Simulation summary

Q: What does HSE06 give for Sc3Cu3Se4S2 (Cm)?
A: The density is 4.821 g/cm³, the mean distance to the nearest neighbour is 2.404 Å, the lattice constant a is 6.682 Å, the lattice constant b is 11.58 Å, the lattice constant c is 6.281 Å and the β of the conventional cell is 90.11 °.

Q: What does r2SCAN give for BaAu4As2 (100) (C2/m) (film thickness 12.0 Å)?
A: The calculated band gap is 0.00 eV.

Task: estimate the HSE12 result for Mg2LaZn2 (100) (I4/mmm) (film thickness 4.3 Å).
Answer: work function 3.33 eV

Q: What does HSE12+SOC give for a (010) film of Pb3Sn2Se5 (about 9 Å thick ({100} on the underlying cubic axes), with Ge for the outermost Sn)?
A: The electron affinity is 4.28 eV.

Task: estimate the r2SCAN result for Hf2FeCu (Fm-3m).
Answer: formation energy -0.12 eV per atom

Q: What does PBEsol give for Bi substituting for Ba (10-fold site) in Ba3SiO5 (I4/mcm) (1 in 12)?
A: The substitution energy is 5.32 eV.

Q: What does rev-vdW-DF2 give for CdZn2S3 (100) (Imm2) (film thickness 5.8 Å)?
A: The calculated band gap is 2.02 eV.

Task: estimate the PBEsol result for Sr2Pt2Sn (100) (C2/c) (film thickness 9.8 Å).
Answer: calculated band gap 0.00 eV